First-principles data

According to r²SCAN+rVV10, wz-ZnO with a cation-site Be concentration of 25% ((0001) film, +2% biaxial strain, one Zn₃₆Be₁₂O₄₈ SQS) has an ECN(Zn) of 4.0, an average length of bonds to Zn of 1.973 Å, an ECN(Be) of 3.9, an average length of bonds to Be of 1.699 Å, an ECN(O) of 3.4 and an average length of bonds to O of 1.858 Å.
At the a collision-limit estimate on ωB97M-V//PBE0-D3(BJ) level, the gas-phase reaction HfF4(C2H4) → HfF4 + C2H4 (remark: not checked against measurements) shows a log10 of the upper-bound first-order rate constant (s⁻¹) in the high-pressure limit at 200 °C of 12.6.
At the r²SCAN-D4//PBE0-D3(BJ) level, the gas-phase reaction WO2F2 + NH3 → WO2F(NH2) + HF (remark: not checked against measurements) shows a reaction enthalpy change, ΔH_rxn (298 K) of 38.9 kJ/mol.
At the rev-vdW-DF2//r²SCAN+rVV10 level, SiMe3F adsorbed on α-cristobalite SiO2(101) with 2.4 OSiMe3 and 2.4 OH per nm² (undissociated, 0.61 molecules/nm²) (remark: not checked against measurements; distant slab atoms move, so it may depend on the cell's size; one of several forms of this termination) shows an electronic adsorption energy ΔE_ads, exothermic negative of -0.38 eV.
According to PBE0-D3(BJ), the gas-phase reaction MoCpMe(CO)3 + NH3 → MoCp(NH2)(CO)3 + CH4 (remark: not checked against measurements; the barrier from the reactants' complex may be much higher) has a one-step activation enthalpy at 298 K relative to the separated reactants of 220.6 kJ/mol and a S(TS) − ΣS(separated reactants) at 298 K and 1 bar, one step of -135 J/(mol K).
At the PBEsol on rescaled r²SCAN geometries level, a free-standing 0.43 nm thick (0001) film of Os (P63/mmc) (2 atomic layers) shows a g(E_F), electronic density of states per atom at the Fermi level of 1.09 states/(eV atom).
According to harmonic transition-state theory on RPBE//rev-vdW-DF2, the reaction Ni(EtCp)2* → Ni(cyclo[C(CHCH3)CHCHCHCH])(EtCp)* + H* on Al/Ni-terminated NiAl(110) has a log10 of the reverse reaction rate per site in s⁻¹ at unit coverages and 300 °C of 12.5 and a log10 of the probability of reaction per surface impingement from the gas at 300 °C of -17.9.
According to DFT-r2SCAN, a C substitutional on O complexed with a C substitutional on O (C_O–C_O) in alpha-Al₂O₃ (charge -2, C1 symmetry, local vibrational mode: the highest of 2 found about its light atoms, shared by the defect's C and C) has a fraction of the mode's kinetic energy on the defect C atom that is farther from its nearest Al of 0.57, a fraction of the mode's kinetic energy on the defect C atom that is closer to its nearest Al of 0.20, a mode kinetic energy fraction on Al at 1.86 Å from the defect's C of 0.08, a mode kinetic energy fraction on Al at 1.88 Å from the defect's C of 0.06 and a polar angle of the atomic motion, measured from c, for the defect C with the larger minimum C–Al separation of 52 degrees.